## RhRu4 [P-3m1], (0001) surface plane, 21.3 Å film
DFT-PBEsol results
calculated band gap Eg: 0.00 eV

## PtIrGe2 [P2_1/m], (010) surface plane, 7.4 Å film
DFT-PBEsol results
calculated band gap Eg: 0.00 eV